Computed values

RbNbAsO₅Cl (P4/nmm), Mo dopant on a Nb site, 1 in every 4 substituted; HLE17; calculated largest gap near E_F 1.544 eV; calculated HOMO-LUMO energy gap ΔE_HL 1.544 eV